Simulation summary

compound	system	method	remark	quadrupole coupling C_Q of ¹¹⁵In [MHz]
amorphous In-Ga oxide (In:Ga = 2:1)	In atom (bonded to 6 O at 2.11 to 2.46 Å), defect-free, quenched sample 4	LAK on r2SCAN geometries	such values missed their lab check, which had only other elements; a learned potential made the glass	257
amorphous In-Zn oxide (In:Zn = 1:2)	In atom (bonded to 5 O at 2.07 to 2.20 Å), defect-free, quenched sample 5	r2SCAN with semicore states	such values missed their lab check, which had only other elements; a learned potential made the glass; the sign means little, as η is near 1	197
amorphous InGaO_x (In/Ga = 3/1)	In atom (bonded to 5 O; to 6 O without the defect; 2.33 Å from the defect) at interstitial H (charge -1; as a hydroxyl; nearest metals In at 2.3 Å, In at 2.4 Å, In at 2.7 Å, In at 2.9 Å and In at 2.9 Å)	LAK on r2SCAN geometries	such values missed their lab check, which had only other elements; a learned potential made the glass; metals trap two of the electrons, and in HSE06 such forms are almost never as stable as charge +1	168
amorphous InZnO_x (In/Zn = 2/1)	In atom (bonded to 6 O; 2.71 Å from the defect) at two interstitial H from a split H2 (charge 0; as one H on metal and a hydroxyl; the metals nearest to either H are Zn at 1.6 Å, Zn at 2.4 Å, In at 2.5 Å, Zn at 2.6 Å and In at 2.7 Å)	HSE06 on r2SCAN geometries	such values missed their lab check, which had only other elements; a learned potential made the glass	-214